Formula & Symmetry & System & Method & Remark & Result \\
\hline
Ti2PtNiSi2 & Pmn21 & -1.5% biaxial strain in the (010) plane & DFT (PBEsol) & - & distance from Ni to its farthest first-shell neighbor 2.884 Å; out-of-plane strain ε⊥ for the (010) orientation 1.318 % \\
BAl3As4 & Amm2 & Amm2 order & DFT (PBEsol) & - & cell volume per atom 20.5 Å3/atom \\
cubic Mo4GaSe8 & - & -1.6% biaxial strain in the (001) plane & DFT (PBE) & doubtful & density of states N(E) averaged over approximately EF ± 0.4 eV 0.368 states/eV per atom \\
HfPd4AuZn2 & R-3m & - & PET-MAD-S 1.6 (machine-learned potential) & - & cell volume per atom 15.7 Å3/atom \\
Co2PAs2Cl & P21 & - & SevenNet-0 (machine-learned potential) & - & ΔEf -0.32 eV per atom \\
NbWMoSi6 & Fmm2 & - & DFT (PBE) & - & density of states N(E) averaged over approximately EF ± 0.2 eV 0.290 states/eV per atom \\
Mg6CdZnO8 & Cmmm & - & DFT (LDA) & - & ΔEf -2.67 eV per atom \\
In2GaPSb2 & I-4m2 & -2% uniaxial strain along [001] & DFT (r2SCAN) & - & length of lattice vector a 4.411 Å; c lattice constant 18.25 Å; volumetric mass density 5.369 g cm⁻³; mean distance to the closest neighbouring atom 2.628 Å; shortest center-to-vertex distance in the Sb coordination polyhedron 2.655 Å; distance from Sb to its farthest first-shell neighbor 2.787 Å \\